Simulation summary

When Ba3Ir(CN)3 (space group P63/m) is calculated with r²SCAN, the calculated energy gap is 0.69 eV.
When NiCoTe4 (space group C2/m) is calculated with r²SCAN+rVV10, the calculated energy gap is 0.00 eV.
We ran r²SCAN on Ag2CO3 (space group P21/m) and found that its calculated energy gap is 0.82 eV. Experiment gives Ag2CO3 (P21/m) a band gap of 2.5 eV (monoclinic).
We ran HSE on a random solid solution of Y0.65La0.35NbO4 (space group C2/c) and found that its calculated energy gap is 5.26 eV.
We ran HSE on a random solid solution of Y0.75Sc0.25AlO3 (space group Pnma) and found that its calculated energy gap is 6.57 eV.
We ran HSE on a random alloy of Y3.833In2.167WO12 (space group R-3) and found that its calculated energy gap is 4.52 eV.
When a random alloy of Ca0.631Sr0.369O (space group Fm-3m) is calculated with HSE, the calculated energy gap is 5.07 eV.
When a random alloy of ZnIn2Se3Te (space group I-4) is calculated with HSE, the calculated energy gap is 1.64 eV.